Relaxed structures from a DFT study of an adlayer of C2H4 on Rh(100)

They can include metastable forms and reference structures, such as a clean host or a free molecule. Learned potentials proposed many of the starting structures, and made any amorphous part.

A slab (C16H32Rh80), relaxed in rev-vdW-DF2 with the first 48 atoms held:
128
Lattice="10.7803 0 0 0 10.7803 0 0 0 25" pbc="T T F"
Rh 0 0 6
Rh 2.695 0 6
Rh 5.39 0 6
Rh 8.085 0 6
Rh 0 2.695 6
Rh 2.695 2.695 6
Rh 5.39 2.695 6
Rh 8.085 2.695 6
Rh 0 5.39 6
Rh 2.695 5.39 6
Rh 5.39 5.39 6
Rh 8.085 5.39 6
Rh 0 8.085 6
Rh 2.695 8.085 6
Rh 5.39 8.085 6
Rh 8.085 8.085 6
Rh 1.347 1.347 7.906
Rh 4.043 1.347 7.906
Rh 6.738 1.347 7.906
Rh 9.433 1.347 7.906
Rh 1.347 4.043 7.906
Rh 4.043 4.043 7.906
Rh 6.738 4.043 7.906
Rh 9.433 4.043 7.906
Rh 1.347 6.738 7.906
Rh 4.043 6.738 7.906
Rh 6.738 6.738 7.906
Rh 9.433 6.738 7.906
Rh 1.347 9.433 7.906
Rh 4.043 9.433 7.906
Rh 6.738 9.433 7.906
Rh 9.433 9.433 7.906
Rh 0 0 9.811
Rh 2.695 0 9.811
Rh 5.39 0 9.811
Rh 8.085 0 9.811
Rh 0 2.695 9.811
Rh 2.695 2.695 9.811
Rh 5.39 2.695 9.811
Rh 8.085 2.695 9.811
Rh 0 5.39 9.811
Rh 2.695 5.39 9.811
Rh 5.39 5.39 9.811
Rh 8.085 5.39 9.811
Rh 0 8.085 9.811
Rh 2.695 8.085 9.811
Rh 5.39 8.085 9.811
Rh 8.085 8.085 9.811
Rh 4.028 1.346 11.731
Rh 6.721 1.343 11.731
Rh 9.436 1.348 11.731
Rh 1.35 1.354 11.73
Rh 6.733 4.03 11.731
Rh 9.41 4.029 11.734
Rh 1.351 4.058 11.719
Rh 4.054 4.076 11.728
Rh 1.352 6.737 11.749
Rh 9.435 6.719 11.747
Rh 6.746 6.756 11.736
Rh 6.746 9.437 11.734
Rh 9.449 9.43 11.738
Rh 4.053 6.765 11.751
Rh 1.351 9.412 11.754
Rh 4.013 9.424 11.754
Rh 2.693 5.415 13.544
Rh 0.026 0.003 13.58
Rh 8.105 0.007 13.568
Rh 2.653 0.05 13.608
Rh 8.042 2.634 13.602
Rh 5.339 2.705 13.587
Rh 10.77 2.705 13.561
Rh 2.704 2.769 13.572
Rh 8.053 5.343 13.594
Rh 10.772 5.33 13.606
Rh 5.444 5.441 13.59
Rh 10.759 8.038 13.609
Rh 8.13 8.081 13.588
Rh 5.428 8.152 13.607
Rh 5.361 10.778 13.565
Rh 2.695 8.129 13.73
C 3.313 3.54 15.477
H 3.471 4.623 15.533
C 0.582 0.174 15.608
C 2.009 0.416 15.61
C 8.181 0.484 15.617
C 7.74 1.863 15.596
C 4.561 2.795 15.576
C 0.03 3.148 15.607
C 10.774 4.592 15.624
C 7.393 5.111 15.612
C 6.057 5.683 15.616
C 2.804 6.897 15.608
C 10.147 7.737 15.624
C 8.744 8.098 15.62
C 5.63 8.954 15.602
C 5.204 10.341 15.609
H 2.305 1.438 15.839
H 6.684 1.987 15.823
H 1.973 6.224 15.803
H 3.795 6.516 15.844
C 2.574 8.271 15.835
H 7.431 4.067 15.904
H 6.032 6.733 15.895
H 10.381 6.723 15.926
H 6.664 8.8 15.893
H 4.178 10.517 15.908
H 9.183 0.315 15.997
H 10.756 0.994 15.977
H 4.443 1.791 15.987
H 0.937 2.689 15.993
H 9.926 2.66 16.01
H 5.402 3.321 16.043
H 9.849 4.999 16.034
H 8.572 9.106 15.986
H 7.482 10.543 16.038
H 5.864 0.294 16.076
H 0.88 5.052 16.075
H 5.282 5.115 16.146
H 8.174 5.688 16.119
H 8.041 7.387 16.057
H 4.973 8.24 16.107
H 0.266 10.012 16.056
H 8.345 2.569 16.172
H 2.499 3.255 16.151
H 10.774 8.446 16.163
H 1.595 8.595 16.16
H 3.383 8.864 16.245
H 2.578 10.489 16.208

A slab (C16H32Rh80), relaxed in rev-vdW-DF2 with the first 48 atoms held:
128
Lattice="10.7803 0 0 0 10.7803 0 0 0 25" pbc="T T F"
Rh 0 0 6
Rh 2.695 0 6
Rh 5.39 0 6
Rh 8.085 0 6
Rh 0 2.695 6
Rh 2.695 2.695 6
Rh 5.39 2.695 6
Rh 8.085 2.695 6
Rh 0 5.39 6
Rh 2.695 5.39 6
Rh 5.39 5.39 6
Rh 8.085 5.39 6
Rh 0 8.085 6
Rh 2.695 8.085 6
Rh 5.39 8.085 6
Rh 8.085 8.085 6
Rh 1.347 1.347 7.906
Rh 4.043 1.347 7.906
Rh 6.738 1.347 7.906
Rh 9.433 1.347 7.906
Rh 1.347 4.043 7.906
Rh 4.043 4.043 7.906
Rh 6.738 4.043 7.906
Rh 9.433 4.043 7.906
Rh 1.347 6.738 7.906
Rh 4.043 6.738 7.906
Rh 6.738 6.738 7.906
Rh 9.433 6.738 7.906
Rh 1.347 9.433 7.906
Rh 4.043 9.433 7.906
Rh 6.738 9.433 7.906
Rh 9.433 9.433 7.906
Rh 0 0 9.811
Rh 2.695 0 9.811
Rh 5.39 0 9.811
Rh 8.085 0 9.811
Rh 0 2.695 9.811
Rh 2.695 2.695 9.811
Rh 5.39 2.695 9.811
Rh 8.085 2.695 9.811
Rh 0 5.39 9.811
Rh 2.695 5.39 9.811
Rh 5.39 5.39 9.811
Rh 8.085 5.39 9.811
Rh 0 8.085 9.811
Rh 2.695 8.085 9.811
Rh 5.39 8.085 9.811
Rh 8.085 8.085 9.811
Rh 4.031 1.336 11.731
Rh 6.723 1.326 11.74
Rh 9.424 1.341 11.743
Rh 1.344 1.359 11.739
Rh 6.728 4.015 11.719
Rh 9.42 4.026 11.714
Rh 1.36 4.059 11.714
Rh 4.052 4.071 11.719
Rh 1.356 6.745 11.743
Rh 6.749 6.749 11.731
Rh 9.436 6.726 11.739
Rh 4.057 6.759 11.74
Rh 1.345 9.424 11.751
Rh 4.017 9.424 11.752
Rh 6.763 9.442 11.752
Rh 9.435 9.441 11.751
Rh 8.075 2.668 13.53
Rh 2.705 5.417 13.53
Rh 0.022 0.02 13.591
Rh 2.652 0.06 13.608
Rh 5.331 2.674 13.585
Rh 10.767 2.733 13.582
Rh 2.713 2.777 13.577
Rh 8.067 5.308 13.577
Rh 0.013 5.352 13.582
Rh 5.45 5.411 13.585
Rh 8.128 8.025 13.608
Rh 5.421 8.119 13.584
Rh 10.759 8.066 13.591
Rh 5.359 10.746 13.584
Rh 2.692 8.139 13.717
Rh 8.088 10.727 13.717
C 3.376 3.478 15.502
C 7.405 4.606 15.501
C 0.585 0.256 15.61
C 2.009 0.516 15.593
C 7.935 1.185 15.57
C 4.586 2.658 15.589
C 10.708 3.322 15.616
H 7.2 3.535 15.575
H 3.581 4.55 15.575
C 0.073 4.763 15.616
C 6.195 5.427 15.589
C 2.846 6.899 15.57
C 8.771 7.569 15.593
C 10.196 7.829 15.61
C 5.561 8.725 15.606
C 5.22 10.14 15.606
H 8.722 1.913 15.742
H 2.059 6.171 15.742
H 2.291 1.541 15.808
H 6.929 1.527 15.804
H 8.49 6.543 15.807
H 3.852 6.558 15.804
C 2.518 8.254 15.823
C 8.262 10.611 15.823
H 4.406 1.642 15.944
H 6.375 6.442 15.944
H 6.58 8.494 15.898
H 4.2 10.371 15.899
H 10.714 1.05 15.976
H 9.755 3.001 16.044
H 1.026 5.084 16.044
H 0.066 7.035 15.976
H 5.911 0.044 16.102
H 0.761 2.77 16.059
H 5.446 3.104 16.106
H 5.335 4.981 16.106
H 10.02 5.314 16.059
H 4.87 8.041 16.102
H 1.513 8.506 16.136
H 10.429 8.775 16.089
H 0.352 10.09 16.089
H 9.267 10.359 16.136
H 2.53 3.224 16.152
H 8.251 4.86 16.153
H 8.193 8.267 16.198
H 2.588 10.597 16.198
H 3.282 8.888 16.258
H 7.499 9.976 16.259

A slab (C16H32Rh80), relaxed in rev-vdW-DF2 with the first 48 atoms held:
128
Lattice="10.7803 0 0 0 10.7803 0 0 0 25" pbc="T T F"
Rh 0 0 6
Rh 2.695 0 6
Rh 5.39 0 6
Rh 8.085 0 6
Rh 0 2.695 6
Rh 2.695 2.695 6
Rh 5.39 2.695 6
Rh 8.085 2.695 6
Rh 0 5.39 6
Rh 2.695 5.39 6
Rh 5.39 5.39 6
Rh 8.085 5.39 6
Rh 0 8.085 6
Rh 2.695 8.085 6
Rh 5.39 8.085 6
Rh 8.085 8.085 6
Rh 1.347 1.347 7.906
Rh 4.043 1.347 7.906
Rh 6.738 1.347 7.906
Rh 9.433 1.347 7.906
Rh 1.347 4.043 7.906
Rh 4.043 4.043 7.906
Rh 6.738 4.043 7.906
Rh 9.433 4.043 7.906
Rh 1.347 6.738 7.906
Rh 4.043 6.738 7.906
Rh 6.738 6.738 7.906
Rh 9.433 6.738 7.906
Rh 1.347 9.433 7.906
Rh 4.043 9.433 7.906
Rh 6.738 9.433 7.906
Rh 9.433 9.433 7.906
Rh 0 0 9.811
Rh 2.695 0 9.811
Rh 5.39 0 9.811
Rh 8.085 0 9.811
Rh 0 2.695 9.811
Rh 2.695 2.695 9.811
Rh 5.39 2.695 9.811
Rh 8.085 2.695 9.811
Rh 0 5.39 9.811
Rh 2.695 5.39 9.811
Rh 5.39 5.39 9.811
Rh 8.085 5.39 9.811
Rh 0 8.085 9.811
Rh 2.695 8.085 9.811
Rh 5.39 8.085 9.811
Rh 8.085 8.085 9.811
Rh 4.027 1.346 11.73
Rh 6.722 1.34 11.733
Rh 9.435 1.349 11.733
Rh 1.348 1.359 11.732
Rh 6.734 4.025 11.731
Rh 9.409 4.029 11.733
Rh 1.351 4.06 11.718
Rh 4.055 4.076 11.726
Rh 1.353 6.742 11.748
Rh 9.434 6.72 11.745
Rh 4.053 6.766 11.749
Rh 6.746 6.753 11.736
Rh 6.745 9.434 11.736
Rh 9.448 9.43 11.738
Rh 1.351 9.417 11.754
Rh 4.011 9.424 11.755
Rh 2.693 5.418 13.539
Rh 0.025 0.016 13.582
Rh 2.652 0.059 13.61
Rh 8.046 2.622 13.61
Rh 5.338 2.701 13.585
Rh 10.768 2.723 13.569
Rh 2.705 2.774 13.574
Rh 8.054 5.332 13.596
Rh 10.775 5.347 13.594
Rh 5.444 5.439 13.587
Rh 5.423 8.148 13.605
Rh 8.127 8.064 13.59
Rh 10.757 8.051 13.604
Rh 5.36 10.774 13.566
Rh 8.107 10.774 13.568
Rh 2.69 8.137 13.735
C 3.328 3.561 15.47
H 3.5 4.642 15.517
C 0.577 0.265 15.604
C 8.189 0.401 15.625
C 2.008 0.484 15.603
C 7.762 1.784 15.597
C 4.569 2.8 15.575
C 0.014 3.258 15.607
C 0.012 4.703 15.623
C 7.362 5.012 15.597
C 6.063 5.666 15.612
C 2.832 6.933 15.612
C 10.153 7.827 15.626
C 8.716 8.005 15.626
C 5.594 8.926 15.607
C 5.194 10.322 15.609
H 2.32 1.504 15.819
H 6.705 1.919 15.816
H 7.326 3.958 15.846
H 2.033 6.221 15.796
H 3.836 6.586 15.841
C 2.538 8.294 15.844
H 10.751 1.098 15.943
H 6.102 6.715 15.895
H 6.622 8.747 15.908
H 4.169 10.516 15.901
H 9.185 0.213 16.014
H 4.438 1.798 15.986
H 0.909 2.783 16.005
H 9.896 2.798 16.01
H 5.415 3.315 16.048
H 9.884 5.144 16.036
H 10.542 6.878 15.982
H 8.107 7.203 16.043
H 8.423 8.973 16.022
H 7.473 10.469 16.031
H 5.862 0.263 16.081
H 2.51 3.293 16.148
H 0.91 5.138 16.072
H 5.258 5.142 16.143
H 8.171 5.51 16.143
H 4.919 8.224 16.104
H 10.668 8.657 16.102
H 0.263 10.125 16.093
H 8.371 2.483 16.178
H 1.544 8.572 16.163
H 2.56 10.554 16.214
H 3.321 8.921 16.254

A slab (C16H32Rh80), relaxed in rev-vdW-DF2 with the first 48 atoms held:
128
Lattice="10.7803 0 0 0 10.7803 0 0 0 25" pbc="T T F"
Rh 0 0 6
Rh 2.695 0 6
Rh 5.39 0 6
Rh 8.085 0 6
Rh 0 2.695 6
Rh 2.695 2.695 6
Rh 5.39 2.695 6
Rh 8.085 2.695 6
Rh 0 5.39 6
Rh 2.695 5.39 6
Rh 5.39 5.39 6
Rh 8.085 5.39 6
Rh 0 8.085 6
Rh 2.695 8.085 6
Rh 5.39 8.085 6
Rh 8.085 8.085 6
Rh 1.347 1.347 7.906
Rh 4.043 1.347 7.906
Rh 6.738 1.347 7.906
Rh 9.433 1.347 7.906
Rh 1.347 4.043 7.906
Rh 4.043 4.043 7.906
Rh 6.738 4.043 7.906
Rh 9.433 4.043 7.906
Rh 1.347 6.738 7.906
Rh 4.043 6.738 7.906
Rh 6.738 6.738 7.906
Rh 9.433 6.738 7.906
Rh 1.347 9.433 7.906
Rh 4.043 9.433 7.906
Rh 6.738 9.433 7.906
Rh 9.433 9.433 7.906
Rh 0 0 9.811
Rh 2.695 0 9.811
Rh 5.39 0 9.811
Rh 8.085 0 9.811
Rh 0 2.695 9.811
Rh 2.695 2.695 9.811
Rh 5.39 2.695 9.811
Rh 8.085 2.695 9.811
Rh 0 5.39 9.811
Rh 2.695 5.39 9.811
Rh 5.39 5.39 9.811
Rh 8.085 5.39 9.811
Rh 0 8.085 9.811
Rh 2.695 8.085 9.811
Rh 5.39 8.085 9.811
Rh 8.085 8.085 9.811
Rh 4.068 1.346 11.734
Rh 6.739 1.343 11.711
Rh 9.422 1.349 11.728
Rh 1.351 1.353 11.719
Rh 4.037 4.038 11.74
Rh 9.459 4.047 11.734
Rh 6.739 4.056 11.715
Rh 4.016 6.726 11.74
Rh 6.724 6.743 11.716
Rh 9.462 6.766 11.737
Rh 4.027 9.43 11.739
Rh 6.717 9.407 11.729
Rh 9.438 9.441 11.74
Rh 1.35 4.059 11.769
Rh 1.349 6.725 11.779
Rh 1.351 9.421 11.76
Rh 5.38 5.388 13.511
Rh 8.087 5.425 13.538
Rh 8.081 8.085 13.513
Rh 2.697 0.012 13.586
Rh 10.764 0.067 13.57
Rh 2.734 2.633 13.576
Rh 0.023 2.694 13.586
Rh 5.46 2.732 13.6
Rh 8.082 2.7 13.554
Rh 10.721 5.415 13.637
Rh 2.679 8.077 13.561
Rh 5.42 10.775 13.579
Rh 8.045 10.75 13.58
Rh 5.384 8.064 13.684
Rh 2.687 5.337 13.767
Rh 10.775 8.132 13.758
C 10.459 0.845 15.548
C 3.184 1.864 15.535
C 6.227 3.29 15.546
C 4.163 7.99 15.548
C 2.846 0.459 15.633
H 4.25 2.019 15.648
C -0.001 2.251 15.636
C 7.607 2.833 15.592
H 6.117 4.38 15.634
C 9.798 5.512 15.6
C 8.395 5.904 15.552
H 3.359 7.253 15.605
C 7.424 10.248 15.555
C 6.034 10.679 15.599
H 9.404 0.671 15.712
H 8.18 6.967 15.721
C 5.503 7.533 15.723
C 0.843 8.441 15.741
H 7.572 9.166 15.677
H 3.933 3.947 15.826
C 3.487 4.926 15.773
C 2.089 5.069 15.824
C 10.221 8.572 15.808
H 1.481 9.318 15.774
H 1.443 4.202 15.916
H 5.709 6.47 15.861
H 9.766 9.546 15.893
H 5.889 0.889 16.037
H 9.976 2.862 16.043
H 8.336 3.551 15.966
H 9.983 4.527 16.025
H 10.497 6.237 16.017
H 3.883 8.954 15.961
H 5.338 9.963 16.037
H 3.652 10.612 16.012
H 0.3 0.155 16.12
H 7.748 1.855 16.055
H 0.952 2.482 16.103
H 7.678 5.29 16.107
H 8.09 0.004 16.241
H 1.916 0.253 16.156
H 2.606 2.557 16.152
H 4.107 5.708 16.199
H 1.304 7.549 16.158
H 5.553 2.792 16.254
H 1.674 5.966 16.276
H 9.64 7.787 16.28
H 6.204 8.163 16.273

A slab (C18H36Rh80), relaxed in rev-vdW-DF2 with the first 48 atoms held:
134
Lattice="10.7803 0 0 0 10.7803 0 0 0 25" pbc="T T F"
Rh 0 0 6
Rh 2.695 0 6
Rh 5.39 0 6
Rh 8.085 0 6
Rh 0 2.695 6
Rh 2.695 2.695 6
Rh 5.39 2.695 6
Rh 8.085 2.695 6
Rh 0 5.39 6
Rh 2.695 5.39 6
Rh 5.39 5.39 6
Rh 8.085 5.39 6
Rh 0 8.085 6
Rh 2.695 8.085 6
Rh 5.39 8.085 6
Rh 8.085 8.085 6
Rh 1.347 1.347 7.906
Rh 4.043 1.347 7.906
Rh 6.738 1.347 7.906
Rh 9.433 1.347 7.906
Rh 1.347 4.043 7.906
Rh 4.043 4.043 7.906
Rh 6.738 4.043 7.906
Rh 9.433 4.043 7.906
Rh 1.347 6.738 7.906
Rh 4.043 6.738 7.906
Rh 6.738 6.738 7.906
Rh 9.433 6.738 7.906
Rh 1.347 9.433 7.906
Rh 4.043 9.433 7.906
Rh 6.738 9.433 7.906
Rh 9.433 9.433 7.906
Rh 0 0 9.811
Rh 2.695 0 9.811
Rh 5.39 0 9.811
Rh 8.085 0 9.811
Rh 0 2.695 9.811
Rh 2.695 2.695 9.811
Rh 5.39 2.695 9.811
Rh 8.085 2.695 9.811
Rh 0 5.39 9.811
Rh 2.695 5.39 9.811
Rh 5.39 5.39 9.811
Rh 8.085 5.39 9.811
Rh 0 8.085 9.811
Rh 2.695 8.085 9.811
Rh 5.39 8.085 9.811
Rh 8.085 8.085 9.811
Rh 6.734 1.329 11.698
Rh 9.426 1.34 11.683
Rh 1.366 1.369 11.734
Rh 4.05 1.369 11.713
Rh 4.003 4.022 11.748
Rh 6.745 4.047 11.69
Rh 1.357 4.059 11.73
Rh 9.481 4.067 11.715
Rh 4.042 6.737 11.737
Rh 6.745 6.74 11.746
Rh 1.342 9.429 11.732
Rh 9.39 9.391 11.739
Rh 4.058 9.484 11.749
Rh 1.343 6.75 11.779
Rh 9.441 6.742 11.773
Rh 6.72 9.413 11.753
Rh 8.065 0.007 13.518
Rh 8.154 2.645 13.513
Rh 5.353 2.671 13.504
Rh 10.749 2.735 13.535
Rh 10.676 10.758 13.546
Rh 2.732 0.002 13.558
Rh 5.426 5.321 13.57
Rh 8.097 5.341 13.597
Rh 2.728 5.394 13.592
Rh 2.726 8.134 13.582
Rh 5.341 8.071 13.598
Rh 0.025 5.405 13.721
Rh 8.045 8.06 13.738
Rh 0.01 8.156 13.651
Rh 5.404 0.061 13.758
Rh 2.701 2.776 14.029
H 0.133 1.613 14.921
H 1.818 0.09 15.16
C 7.652 4.025 15.186
C 6.189 4.105 15.213
C 1.129 2.133 15.287
H 8.075 2.93 15.294
H 5.753 3.061 15.321
C 2.186 1.157 15.37
C 3.208 5.137 15.637
C 7.672 6.853 15.636
C 4.679 8.071 15.615
C 3.247 8.324 15.617
C 0.072 9.202 15.603
C 10.132 10.46 15.573
C 6.522 0.47 15.653
H 7.078 1.404 15.685
C 0.064 6.256 15.728
H 6.672 6.445 15.703
H 9.047 10.385 15.697
C 5.117 0.527 15.819
C 0.053 4.854 15.795
H 4.161 5.65 15.769
C 7.819 8.24 15.841
H 4.653 1.5 15.945
C 3.244 3.706 15.899
H 0.984 6.795 15.938
H 1.104 9.285 15.946
H 2.989 9.342 15.928
H 0.988 4.377 16.038
H 8.445 6.201 16.021
H 9.95 6.798 15.984
H 4.984 7.115 16.049
H 5.271 8.883 16.033
H 9.947 4.303 16.105
H 8.159 4.455 16.058
H 5.767 4.654 16.071
H 2.622 7.585 16.13
H 10.358 8.401 16.147
H 6.921 8.782 16.096
H 7.069 10.411 16.068
H 10.525 0.484 16.203
H 0.904 2.702 16.188
H 4.219 3.301 16.167
H 2.411 5.678 16.152
H 2.793 1.156 16.28
H 8.707 8.609 16.347
H 4.584 10.506 16.334
H 2.522 3.371 16.652
H 8.711 0.836 17.997
H 6.897 2.514 18.147
C 8.909 1.867 18.296
C 7.934 2.77 18.378
H 9.947 2.119 18.529
H 8.128 3.801 18.682

A slab (C18H36Rh80), relaxed in rev-vdW-DF2 with the first 48 atoms held:
134
Lattice="10.7803 0 0 0 10.7803 0 0 0 25" pbc="T T F"
Rh 0 0 6
Rh 2.695 0 6
Rh 5.39 0 6
Rh 8.085 0 6
Rh 0 2.695 6
Rh 2.695 2.695 6
Rh 5.39 2.695 6
Rh 8.085 2.695 6
Rh 0 5.39 6
Rh 2.695 5.39 6
Rh 5.39 5.39 6
Rh 8.085 5.39 6
Rh 0 8.085 6
Rh 2.695 8.085 6
Rh 5.39 8.085 6
Rh 8.085 8.085 6
Rh 1.347 1.347 7.906
Rh 4.043 1.347 7.906
Rh 6.738 1.347 7.906
Rh 9.433 1.347 7.906
Rh 1.347 4.043 7.906
Rh 4.043 4.043 7.906
Rh 6.738 4.043 7.906
Rh 9.433 4.043 7.906
Rh 1.347 6.738 7.906
Rh 4.043 6.738 7.906
Rh 6.738 6.738 7.906
Rh 9.433 6.738 7.906
Rh 1.347 9.433 7.906
Rh 4.043 9.433 7.906
Rh 6.738 9.433 7.906
Rh 9.433 9.433 7.906
Rh 0 0 9.811
Rh 2.695 0 9.811
Rh 5.39 0 9.811
Rh 8.085 0 9.811
Rh 0 2.695 9.811
Rh 2.695 2.695 9.811
Rh 5.39 2.695 9.811
Rh 8.085 2.695 9.811
Rh 0 5.39 9.811
Rh 2.695 5.39 9.811
Rh 5.39 5.39 9.811
Rh 8.085 5.39 9.811
Rh 0 8.085 9.811
Rh 2.695 8.085 9.811
Rh 5.39 8.085 9.811
Rh 8.085 8.085 9.811
Rh 9.419 1.343 11.737
Rh 1.355 1.368 11.727
Rh 4.059 1.375 11.707
Rh 6.757 1.364 11.74
Rh 1.341 4.041 11.733
Rh 6.745 4.016 11.743
Rh 9.442 4.005 11.739
Rh 4.05 6.71 11.734
Rh 9.408 6.734 11.741
Rh 6.735 6.761 11.721
Rh 1.35 9.424 11.697
Rh 9.423 9.432 11.707
Rh 4.06 9.455 11.705
Rh 4.015 4.009 11.767
Rh 1.33 6.717 11.754
Rh 6.719 9.455 11.75
Rh 8.109 0.032 13.52
Rh 5.403 2.688 13.532
Rh 10.761 2.694 13.549
Rh 8.129 5.396 13.51
Rh 2.705 8.115 13.539
Rh 2.745 10.752 13.49
Rh 2.69 5.403 13.578
Rh 5.368 5.386 13.647
Rh -0.001 8.091 13.569
Rh 5.325 8.083 13.582
Rh 0.012 10.664 13.627
Rh 10.748 5.433 13.698
Rh 8.059 8.079 13.679
Rh 5.361 10.759 13.743
Rh 2.688 2.798 13.968
Rh 8.17 2.568 14.079
H 0.346 1.256 14.858
H 7.724 4.567 15.126
H 2.42 0.108 15.217
C 6.873 5.356 15.249
C 2.444 1.247 15.345
C 1.2 1.944 15.251
C 8.013 9.469 15.395
H 7.172 10.165 15.376
C 5.442 1.279 15.525
H 4.657 2.027 15.618
H 5.75 3.582 15.612
H 9.921 3.634 15.582
C 10.635 4.441 15.619
C 5.707 4.664 15.612
C 4.567 7.916 15.574
C 3.143 8.184 15.587
C 0.079 8.58 15.62
C 2.777 5.229 15.658
H 8.954 9.861 15.73
C 0.243 10.011 15.692
H 6.444 1.586 15.764
C 10.216 5.762 15.772
H 7.098 6.244 15.816
C 7.691 8.148 15.775
C 2.982 3.813 15.889
H 3.618 5.857 15.922
H 9.166 6.008 15.888
H 4.86 6.912 15.877
C 5.112 10.736 15.878
C 8.692 1.737 16.039
H 0.825 4.19 15.998
H 2.522 7.412 16.033
H 0.938 8.016 15.966
H 9.938 8.188 16.029
H 2.86 9.168 15.97
H 0.859 2.462 16.148
H 1.852 5.65 16.052
H 6.671 7.925 16.051
H 5.157 8.655 16.1
H 1.221 10.294 16.075
H 8.176 0.804 16.244
H 9.768 1.68 16.174
H 3.985 3.536 16.194
H 4.104 10.481 16.186
H 3.028 1.399 16.259
C 8.035 2.929 16.349
H 0.117 6.441 16.274
H 10.276 10.575 16.26
H 5.095 5.092 16.407
H 8.42 7.591 16.366
H 5.867 10.184 16.441
H 2.288 3.364 16.603
H 7.017 2.905 16.731
H 8.588 3.798 16.704

A slab (C18H36Rh80), relaxed in rev-vdW-DF2 with the first 48 atoms held:
134
Lattice="10.7803 0 0 0 10.7803 0 0 0 25" pbc="T T F"
Rh 0 0 6
Rh 2.695 0 6
Rh 5.39 0 6
Rh 8.085 0 6
Rh 0 2.695 6
Rh 2.695 2.695 6
Rh 5.39 2.695 6
Rh 8.085 2.695 6
Rh 0 5.39 6
Rh 2.695 5.39 6
Rh 5.39 5.39 6
Rh 8.085 5.39 6
Rh 0 8.085 6
Rh 2.695 8.085 6
Rh 5.39 8.085 6
Rh 8.085 8.085 6
Rh 1.347 1.347 7.906
Rh 4.043 1.347 7.906
Rh 6.738 1.347 7.906
Rh 9.433 1.347 7.906
Rh 1.347 4.043 7.906
Rh 4.043 4.043 7.906
Rh 6.738 4.043 7.906
Rh 9.433 4.043 7.906
Rh 1.347 6.738 7.906
Rh 4.043 6.738 7.906
Rh 6.738 6.738 7.906
Rh 9.433 6.738 7.906
Rh 1.347 9.433 7.906
Rh 4.043 9.433 7.906
Rh 6.738 9.433 7.906
Rh 9.433 9.433 7.906
Rh 0 0 9.811
Rh 2.695 0 9.811
Rh 5.39 0 9.811
Rh 8.085 0 9.811
Rh 0 2.695 9.811
Rh 2.695 2.695 9.811
Rh 5.39 2.695 9.811
Rh 8.085 2.695 9.811
Rh 0 5.39 9.811
Rh 2.695 5.39 9.811
Rh 5.39 5.39 9.811
Rh 8.085 5.39 9.811
Rh 0 8.085 9.811
Rh 2.695 8.085 9.811
Rh 5.39 8.085 9.811
Rh 8.085 8.085 9.811
Rh 1.328 1.342 11.726
Rh 1.305 4.022 11.732
Rh 4.051 4.018 11.702
Rh 6.765 4.051 11.722
Rh 1.357 6.731 11.695
Rh 4.059 6.725 11.696
Rh 6.761 6.74 11.733
Rh 9.433 6.736 11.715
Rh 1.353 9.435 11.718
Rh 4.048 9.471 11.731
Rh 4.057 1.335 11.769
Rh 6.746 1.315 11.785
Rh 9.424 1.329 11.766
Rh 9.426 4.065 11.753
Rh 6.739 9.475 11.76
Rh 9.418 9.45 11.751
Rh 2.697 2.717 13.544
Rh 8.082 2.706 13.543
Rh 2.708 5.385 13.463
Rh 0.059 8.066 13.549
Rh 5.37 8.081 13.509
Rh 8.077 8.063 13.489
Rh 2.612 0.013 13.598
Rh 5.419 2.722 13.583
Rh 5.404 5.336 13.569
Rh 0.035 5.462 13.594
Rh 2.745 8.063 13.562
Rh 10.775 10.75 13.589
Rh 0.074 2.771 13.742
Rh 8.124 5.399 13.783
Rh 5.343 10.728 13.769
Rh 8.004 0 14.151
H 10.108 1.839 15.077
H 9.165 8.583 15.131
C 9.102 2.373 15.255
H 5.298 6.606 15.331
H 4.013 1.42 15.526
C 2.404 3.405 15.51
C 3.418 7.546 15.529
C 4.853 7.577 15.473
C 1.934 0.108 15.625
C 5.52 3.396 15.591
H 2.683 4.464 15.583
C 5.283 4.803 15.637
C 0.483 6.151 15.57
H 3.004 6.536 15.647
C 0.417 7.596 15.592
H 6.724 8.842 15.555
C 8.755 9.468 15.627
C 0.51 10.71 15.628
C 4.872 0.801 15.724
C 0.996 3.143 15.683
C 8.034 6.446 15.724
H 3.802 9.727 15.665
C 8.297 1.275 15.788
H 1.466 5.735 15.796
H 1.333 8.12 15.832
C 4.727 10.221 15.842
H 6.521 3.08 15.888
H 9.239 3.197 15.946
C 8.254 5.07 15.89
C 7.399 9.621 15.867
H 0.264 9.709 15.943
H 2.309 1.042 16.038
H 0.38 3.973 16.016
H 4.287 5.072 15.992
H 7.071 6.89 15.953
H 8.876 7.079 15.959
H 3.063 2.809 16.149
H 4.758 2.85 16.125
H 2.401 10.039 16.119
H 10.697 0.668 16.171
H 5.713 1.241 16.242
H 7.346 1.629 16.198
H 9.25 4.774 16.193
H 6.031 5.376 16.18
H 10.508 5.689 16.204
H 10.384 7.976 16.215
H 0.795 2.257 16.286
H 7.495 4.395 16.263
H 5.37 8.109 16.266
H 2.975 8.217 16.274
H 9.45 9.896 16.334
H 5.4 9.715 16.505
H 8.797 0.725 16.602
H 7.098 10.246 16.708
